{"compound": "Zr2Ru3Sb2", "space_group": "R3m, rhombohedral", "system": "(01-15) face, top layer Ru, then Zr and Ru, from the bulk band edges", "method": "hybrid DFT (HSE06)", "ionization energy [eV]": 3.86}
{"compound": "manganese orthogermanate", "space_group": "Pbam, orthorhombic", "system": "(010) face, top layer O, then Mn, from the bulk band edges", "method": "hybrid DFT (HSE06)", "ionization energy [eV]": 5.37}
{"compound": "ordered CdSn0.5Si0.5As2", "space_group": "I-4, tetragonal", "system": "(001) face, top layer a half-occupied layer of As, then CdSn, from the bulk band edges", "method": "r2SCAN+rVV10", "ionization energy [eV]": 5.16}
{"compound": "Ga2GeS", "space_group": "I-42d", "system": "(101) surface, ending in half a plane of Ga over S, Ga and S, from the bulk band edges", "method": "hybrid DFT (HSE06)", "ionization energy [eV]": 5.14}